{"formula": "WRu2Zn", "sg": "Fm-3m", "xc": "r²SCAN-L", "density of states within about 0.2 eV of the Fermi level [states/eV per atom]": 0.138}